DFT results

## loss of a neutral F atom from gaseous OF⁻ to give O⁻
ωB97M-V//ωB97X-D3(BJ) results
remark: not checked against measurements
E_diss at 0 K: 3.01 eV

## gas-phase dissociation SiHMe(OEt)⁻ → SiHMe⁻ + OEt
ωB97M-V//ωB97X-D3(BJ) results
remark: not checked against measurements; a structure keeps a stray imaginary mode
E_diss at 0 K: 4.12 eV

## gas-phase dissociation GeMe3(CH2Ph)⁺ → GeMe3 + CH2Ph⁺
ωB97M-V//ωB97X-D3(BJ) results
remark: not checked against measurements
E_diss at 0 K: 2.40 eV

## gas-phase dissociation SeCl(OEt)⁻ → Se(OEt) + Cl⁻
ωB97M-V//ωB97X-D3(BJ) results
remark: not checked against measurements
E_diss at 0 K: 0.74 eV

## the gas-phase dissociation MoHCl⁻ → MoCl + H⁻
ωB97M-V//ωB97X-D3(BJ) results
remark: not checked against measurements
E_diss at 0 K: 3.46 eV

## dissociation of RuHCl⁻ into RuCl and H⁻ in the gas phase
ωB97M-V//ωB97X-D3(BJ) results
remark: not checked against measurements
E_diss at 0 K: 3.84 eV

## gas-phase dissociation GaMe(nPr)⁺ → Ga(nPr)⁺ + CH3
ωB97M-V//ωB97X-D3(BJ) results
remark: not checked against measurements
E_diss at 0 K: 2.99 eV

## dissociation of IrOI2⁻ into IrI2⁻ and O in the gas phase
ωB97M-V//ωB97X-D3(BJ) results
remark: not checked against measurements; unsure, as CCSD(T) disagrees; includes a large, rough spin-orbit shift
E_diss at 0 K: 3.78 eV

## gas-phase dissociation Te(iPr)Cl⁻ → TeCl⁻ + iPr
ωB97M-V//ωB97X-D3(BJ) results
remark: not checked against measurements
E_diss at 0 K: 1.28 eV

## GeH2Cl⁺ + H dissociation pathway of isolated GeH3Cl⁺
ωB97M-V//ωB97X-D3(BJ) results
remark: not checked against measurements
E_diss at 0 K: 0.46 eV

## the gas-phase dissociation TiCl(NMe2)⁻ → TiCl + NMe2⁻
ωB97M-V//ωB97X-D3(BJ) results
remark: not checked against measurements; a ground state's spin is unsure
E_diss at 0 K: 3.81 eV

## gas-phase dissociation ZnMe(OMe)⁺ → Zn(OMe) + CH3⁺
ωB97M-V//ωB97X-D3(BJ) results
remark: not checked against measurements
E_diss at 0 K: 3.93 eV

## gas-phase dissociation SiH2Et⁻ → SiH2 + C2H5⁻
ωB97M-V//ωB97X-D3(BJ) results
remark: not checked against measurements
E_diss at 0 K: 3.99 eV

## gas-phase dissociation GaCl2(NMe3)⁻ → GaCl2⁻ + NMe3
ωB97M-V//ωB97X-D3(BJ) results
remark: not checked against measurements
E_diss at 0 K: 0.40 eV

## gas-phase dissociation TiCl3(acac)⁺ → TiCl3 + acac⁺ (rearranged), acac: acetylacetonato
ωB97M-V//ωB97X-D3(BJ) results
remark: not checked against measurements
E_diss at 0 K: 2.84 eV

## gas-phase dissociation SnMe(NH2)3⁺ → SnMe(NH2)2⁺ + NH2
ωB97M-V//ωB97X-D3(BJ) results
remark: not checked against measurements
E_diss at 0 K: 1.22 eV